LDA (VWN)+SOC gives YGa₂N₃ (space group #164) a computed direct gap Eg,dir of 1.229 eV.

GGA-PBE gives In3Al3N4P2 (space group P3m1) (at 6 GPa) a computed VBM–CBM gap of 0.0 eV.